DFT results

Q: What does DFT (PBE) give for RbSbF6 (rubidium hexafluoroantimonate) in No. 186?
A: The formation energy from the elements is -2.5 eV per atom.

Task: estimate the DFT (PBE) result for La3Sn in Pm-3m.
Answer: formation energy from the elements -0.5 eV per atom

Task: estimate the r2SCAN+rVV10 result for LaGaO3 in Imma.
Answer: formation energy from the elements -3.0 eV per atom

Q: What does r2SCAN meta-GGA give for Ra4BiAsO in No. 129?
A: The formation energy from the elements is -1.5 eV per atom.